Simulation summary

Calculations on the reaction InCH3(g) → InCH3* (adsorption of a growth species) on H/InP(001)-(2×2) (one H on each dimer, 1.39 nm² cell) with r²SCAN+rVV10 yield a shortest bond from the adsorbed In to the surface's P of 2.75 Å, a Hirshfeld charge of the adsorbed In atom of 0.23 e and a Hirshfeld charge of the adsorbed C atom of -0.27 e.